LDA run on Cd5ZnS3Te3 [Cm, no. 8], neutral antisite S on the Te sublattice (S_{Te}) (site 3 of 3), 36-atom supercell, referenced to the pure elements (remark: doubtful: it includes the strain energy of another functional's geometry) finished: defect formation energy = -0.27 eV
r²SCAN+rVV10 run on RbC2N2I3 [Pmmn], Se substituting for I (1-fold site), 1 in 12 finished: net spin moment of the cell = 1 μB, largest spin moment on one atom = 0.227 μB
r2SCAN run on Ti3Rh2In3 [P-62m, no. 189], neutral antisite Rh on the Ti sublattice (Rh_{Ti}), 24-atom supercell, referenced to the pure elements finished: defect formation energy = 1.07 eV
r2SCAN run on (11-20) Ni3InBi surface [P-6m2, no. 187], 8.5 Å thick film finished: mean distance to the nearest neighbour = 2.521 Å, distance between the film's outermost nuclei = 7.162 Å, shortest distance between two atoms = 2.463 Å
PBEsol run on Hf6MnVN2 [Amm2, no. 38] finished: bulk modulus = 171 GPa
PET-MAD-S 1.6+D3(BJ) (machine-learned potential) run on KAg2VO4 [I-42m], (100) surface, 11.6 Å film finished: surface energy = 0.54 J/m²
r²SCAN-L run on Ti3Mo3Ru7 [R3m], Hf substituting for Mo (next to 4 Mo and 12 Ru), 1 in 12 (remark: doubtful: it includes the strain energy of another functional's geometry) finished: substitution energy = -2.04 eV
r2SCAN run on CaIr2RhAl4 [R-3m], Ru substituting for Ir, 12.5% Ru finished: lattice constant a = 4.200 Å, lattice constant c = 26.28 Å, mean distance from the doped site to its 10 nearest neighbours = 2.692 Å, change in volume per atom = 0.065 %
mBJ run on AsNO [Cc, no. 9] finished: mean electron mass = 0.77 electron masses
DSH run on Cs2MgI4 [I4/mmm, no. 139] finished: theoretical band gap = 4.73 eV
r²SCAN+D3(BJ) run on Nb2Cu3Al [P63/mmc, no. 194] finished: net moment = 0.28 μB per atom
HSE06 run on BaZnO2 [Cmcm], neutral Li interstitial, 32-atom cell, from the pure elements (remark: doubtful: it includes the strain energy of another functional's geometry) finished: defect formation energy = 1.93 eV